r2SCAN ΔSCF on r2SCAN+rVV10 geometries gives a C atom (bonded to H and 2 C; one of 3 alike) of intact adsorbed MgCp2 on fluorinated monoclinic HfO2(-111), with 18.3 F per nm² (coverage 0.76 per nm²) (remark: not checked against measurements; the surface is metastable, as it has a lower form; partly dissociated, with a bond stretched by over 18%; a bond of the surface opens) an initial-state term of the C 1s core-level shift versus C with H, 2 C and Mg neighbours in MgCp2 vapour of 2.24 eV.

optB88-vdW on rev-vdW-DF2 geometries gives an ordered monolayer of the phosphonic acid C6H7O3P (R-PO(OH)2 → RPO3H* + ½ H2, R = phenyl) on bare Cu(110) (remark: this kind of calculation missed its lab check; at one density or more, a proton has passed between the heads, so the equation gives their average form) a SAM packing density with the lowest energy per adsorbate (3.19 vs 3.72 vs 4.46) of 3.72 molecules/nm².

LAK on r2SCAN geometries gives cubic BN (F-43m) with a 1.56% C fraction on the B sublattice (1.3×10²¹ cm⁻³) (periodic dopant array, charge state q = 0, cell fixed to the undoped r2SCAN lattice, local symmetry 3m, no SOC) (remark: not checked against measurements) a calculated ⟨E⟩ − Ev of the majority-spin impurity band in the bandgap of 3.49 eV, a calculated in-gap impurity band minimum above the VBM (majority spin) of 3.31 eV, a calculated upper edge of the majority-spin impurity band in the gap, measured from the valence band maximum of 3.56 eV, a majority-spin in-gap impurity band (IB) filling factor of 100 %, a fraction of the majority-spin in-gap impurity band localized on C of 46 % and a degree of localisation of the majority-spin in-gap impurity band on the atoms neighbouring C of 33 %.

HSE06 on r2SCAN geometries gives an O atom (bonded to 1 In and 3 Zn; 3.24 Å from the defect) at interstitial H (charge -1; as a hydroxyl; nearest metals Zn at 2.4 Å, Zn at 2.5 Å, In at 2.9 Å, Zn at 3.0 Å and In at 3.1 Å) in amorphous indium-zinc oxide (1:2 In:Zn) (remark: such values missed their lab check; a learned potential made the glass; it may ionize in a larger cell; metals trap two of the electrons, and in HSE06 such forms are almost never as stable as charge +1; includes a lasting rearrangement of the glass) an oxygen-17 quadrupolar coupling C_Q of 0.61 MHz.

HSE06 on r2SCAN geometries gives an In atom (bonded to 6 O at 2.07 to 2.40 Å) in amorphous indium-zinc oxide (5:1 In:Zn) (quenched, defect-free, sample ID 5) (remark: such values missed their lab check, which had only other elements; a learned potential made the glass) a C_Q (e²qQ/h) of ¹¹⁵In of -332 MHz.

PBEsol ΔSCF on r2SCAN+rVV10 geometries predicts that an Al atom (bonded to O and 2 C, and to O of the surface) of intact adsorbed AlMe2(OiPr) on 4H-SiC(0001):OH (all top Si atoms singly terminated) (surface coverage 1.02 nm⁻²) (remark: its lab check passed, but had no case like this; an idealized termination; its calibration, in a metal, may not carry over) has an EB(Al 2p3/2) (adsorbate-free surface E_vac = 0, calibrated to one experimental line) of 77.81 eV.

binary-encounter-Bethe (BEB) theory on G0W0 levels//ωB97X-D3(BJ) predicts that gaseous SrS (name: strontium monosulfide) (remark: this method missed its lab check) has a maximum total electron-impact ionization cross section of 15.8 Å².

DFT (r2SCAN) predicts that Co on Zn's site in MgZn3Se4 (P-43m) (an ordered alloy) has a number of unpaired electrons (q = +1) of 4, a number of unpaired electrons (q = 0) of 3, a number of unpaired electrons (q = -1) of 2, a Co site-projected magnetic moment inside the PAW augmentation sphere, defect charge +1 of 2.62 μ_B, a Co site-projected magnetic moment inside the PAW augmentation sphere, defect charge 0 of 2.46 μ_B and a Co site-projected magnetic moment inside the PAW augmentation sphere, defect charge -1 of 1.86 μ_B.

hybrid DFT (HSE06) gives a Ga dangling bond (backed by three N) with added NH2 near the interface of HfO2 on GaN(0001) (Ga-face GaN(0001)/HfO2, interface no. 1, 0.7 Å on the GaN side) (remark: one site in one model; its depth differs with its charge) a spin-only total magnetic moment of the supercell, charge state +1 of 1 μ_B and a Hirshfeld spin moment of the N atom carrying the most spin, charge state +1 of 0.71 μ_B.

DFT (PBEsol) gives Gd-substituted m-phase Hf0.75Zr0.25O2 (P21/c) with a Gd cation fraction of 12.5% and a compensating O-vacancy fraction of 3.12% (no applied stress, one SQS realization with cell contents Hf21Zr7Gd4O62) (remark: not checked against measurements) a relative energy with respect to the ferroelectric Pca2_1 phase of -27.7 meV per formula unit.

DD-PBE0 on HSE06 geometries predicts that Ti on Zr's site next to a vacancy of O in monoclinic ZrO2 (P21/c) (charge -1, spin 1/2, on the O site with 3 Zr at a mean 2.09 Å, about C1 symmetry, nucleus: Ti with 6 O at 2.04 to 2.40 Å, part of the defect and with the most spin) (remark: transition-metal guests' couplings missed their lab check; the orbital term is left out, and may be large) has a ⁴⁷Ti anisotropic hyperfine coupling b (A∥ = a + 2b) of 14.9 MHz.

r2SCAN+rVV10 gives initially bare tetragonal SrTiO3(001), TiO2-ended, after replacing 7.4 O per nm² by 2 Cl each (1.21 nm² cell) (remark: a rebuilt layer, which a real surface needn't reach) a Q_Bader (mean, before modification) of surface Sr that ends up bonded to 2 added Cl of 1.62 e, a mean Bader charge of surface Sr bonded to 2 added Cl, after modification of 1.61 e, an initial mean bond distance to back-bonded O neighbors, intact bonds, for surface Sr that takes up 2 added Cl of 2.697 Å and a mean Sr–O back-bond length after modification, intact back bonds of surface Sr bonded to 2 added Cl of 2.694 Å.

DFT (PBEsol) predicts that the band of the scissor of BH2 bonded to two Si (one mode per cell) at the reacting site after the step BH3(g) → BH2* + H* (at neighbouring atoms of two dimers in one row (bare Si and bare Si)) on H/Si(001)-(2×1) (fully covered apart from the reacting sites) (slab model with a cell area of 2.4 nm²) (remark: the product may have lower forms) has a harmonic wavenumber of 1021 cm^-1.

ωB97M-V/SMD//B3LYP-D4 with 12 explicit outer waters predicts that the aqueous-phase ligand exchange between [As(H3SiO4)(OH)2] and H4SiO4 yielding [As(H3SiO4)2(OH)] + H2O (ligand, in any protonation state: silicate) (remark: not checked against measurements, and ωB97M-V/SMD's mean absolute error on binding constants is 2.5 log units) has a log K at 25 °C of -2.4 and a standard Gibbs free energy of reaction at 25 °C of 13.7 kJ mol⁻¹.

ωB97X-D3(BJ) gives the activated complex through which NbBr5 and SiH(CH3)3 exchange ligands in the gas phase to form NbHBr4 and SiBr(CH3)3 (on the singlet potential energy surface) a magnitude of the imaginary wavenumber of 146 cm^-1, an internuclear distance R(Nb–Si) of the additional bond between the two reactant fragments of 3.37 Å, a Mayer bond order of the extra niobium–silicon bond connecting the two reactant fragments of 0.17 and a sum of Hirshfeld charges on the atoms of the first reactant of -0.08 e.

r2SCAN+rVV10 gives the short-circuited ZrN(111)/wz-Zn0.67Mg0.33O(0001)/ZrN(111) heterostructure with each electrode terminated by its Zr plane (thickness 8 cation planes, zigzag-ordered alloy, rock-salt ZrN electrode strained to the film, single domain, plane 1 adjacent to the interface the polarization points away from) (remark: not checked against measurements; an interface reacted) an out-of-plane component of the cation–anion relative polar displacement for cation layer 1 of 2.12 Å, an out-of-plane component of the cation–anion relative polar displacement for cation layer 2 of 0.59 Å, an out-of-plane component of the cation–anion relative polar displacement for cation layer 3 of 0.59 Å, an out-of-plane component of the cation–anion relative polar displacement for cation layer 4 of 0.58 Å, an out-of-plane component of the cation–anion relative polar displacement for cation layer 5 of 0.58 Å and an out-of-plane component of the cation–anion relative polar displacement for cation layer 6 of 0.57 Å.

HSE06-D3(BJ)//r2SCAN+rVV10 gives the reaction H2 → H* + H* (dissociative adsorption) on bare wurtzite ZnO(10-10) (computational cell spanning 1.34 nm^2) (remark: not checked against measurements; a product with both H on O may be much lower) an E_rxn of the product vs. separated reactants of -0.44 eV.

ωB97M-V/C-PCM//B3LYP-D4 gives Hf–N bond breaking by HF2⁻(aq) in the HfF3-NH2 cluster model of an oxidized Hf nitride surface (3 additional explicit H₂O, etchant at 1 mol L⁻¹, path starting with binding of the new group at the metal center) (remark: this method missed its lab check; the change with temperature is unreliable; the metal has fewer neighbors than in many solids, so may react far more easily than its film; the metal may hold too few waters; ωB97M-V's barriers on metals are below measured ones) a log10 of the Eyring rate constant per bond (s⁻¹) at 80 °C and 1 M etchant of 7.0.

RPBE//r2SCAN+rVV10 predicts that the removal of one surface atom as Nb(g) on O adsorbed on clean Nb(110), coverage 19.6 nm⁻² (in-plane supercell area: 0.92 nm2) (remark: not checked against measurements; a rebuilt layer, which a real surface needn't reach; an upper bound) has an energy cost of removal at the easiest site found, with any ligands abstracted from the surface of 7.07 eV.

LC-ωPBE-D3(BJ)/SMD//B3LYP-D4 with no outer waters predicts that the aqueous conversion of [Ba(H2SiO4)(H2O)8] (distorted capped square antiprismatic, singlet, ligand bound by 1 O, protonated at O ×2) to [Ba(H3SiO4)(OH)(H2O)6] (dodecahedral, singlet, ligand bound by 1 O, protonated at O ×3) (balanced by liquid water; ligand, in any protonation state: silicate) (remark: not checked against measurements) has a Gibbs energy change under standard-state conditions at 25 °C of -5.5 kJ mol⁻¹.

rev-vdW-DF2 predicts that the reaction HF* → F* + H* on Al/Ir-terminated IrAl(110) precovered with 11.7 F per nm² (1.02 nm² cell) (remark: this method missed its lab check on clean surfaces' barriers; the layer has a lower arrangement that the search missed; the surface itself rearranges; counts from the reactant's rearranged layer; the top may be too high, as its layer is in a higher form than the reactant's; may include a further rebuilding of the surface; any barrier to entering the layer is left out) has a transition-state energy referenced to the vapor-phase reactant of 0.01 eV.

r2SCAN+rVV10 predicts that an N atom (in C7H14HfN3; bonded to 2 H, N and Hf) of the adsorbed product of the step O-Hf(C5H5)(NMe2)2* + N2H4 → O-Hf(C5H5)(NMe2)(NHNH2)* + HNMe2 (earlier: HfCp(NMe2)3 binds at O-H and loses NMe2 as HNMe2) on α-cristobalite SiO2(101) with 4.9 single silanols per nm² (coverage 0.61 per nm²) (remark: the product may have lower forms) has a smallest bonded N–H distance of 1.01 Å, a longest N–H bond length of 1.02 Å, a bond length d(N-N) of 1.44 Å, a N–Hf bond length of 2.31 Å and a height along the surface normal, measured from the adsorbate-free slab's topmost heavy atom of 2.5 Å.

PBEsol on HSE06 geometries gives a Cr substitutional on Ti in rutile O2Ti (charge -1, spin 3/2, about D2h symmetry, nucleus: Ti with 6 O at 1.93 to 2.02 Å, 3.54 Å from the atom with the most spin, mean of 4 alike) (remark: not checked against measurements) a CQ(⁴⁷Ti) of -13.0 MHz.

r2SCAN ΔSCF on HSE06 geometries predicts that an O atom (bonded to 2 Si at 1.58 to 1.68 Å with an angle of 159°; 2.6 Å from the defect's centre; 0.6 Å into the amorphous SiO2 from the interface) at a regular Si-Si bond with added F (charge +1; 0.2 Å into the amorphous SiO2 from the interface) in a stack of SiO2/Si(001) (remark: atoms' shifts narrowly missed their lab check; one small model of the interface) has a ΔEB(O 1s) relative to the same atom in the defect-free system of 1.35 eV.